formula & symmetry & theory & result \\
\hline
Ba2PO3N & Pnma & HSE06 & calculated least direct gap 4.95 eV; calculated band gap with spin-orbit coupling 4.95 eV \\
RbCoVF6 & C2/c & r2SCAN+U & other spins edge below the valence band top 1.24 eV; other spins edge above the conduction band bottom 1.28 eV \\
InV(PO4)2 & C2/m & HSE06 & calculated band gap 3.46 eV \\
Ag6CuF12 & R-3 & HSE06 & calculated least direct gap 0.17 eV \\